Calculated properties

compound  case  method  result
gaseous Sb(NH2)3⁺  doublet, cation of: triamidoantimony  ωB97X-D3(BJ)  Sb-N distance (center to ligand) 1.973 Å; N-Sb-N angle 101 degrees
gaseous Sb(NH2)⁺  doublet, cation of: amidoantimony  ωB97X-D3(BJ)  Sb-N distance 1.915 Å